DFT results

formula; space group; method; average Ni-site bond length (4 nearest neighbors) [angstrom]
Br1 Cl1 Ni1; #9; rev-vdW-DF2; 2.249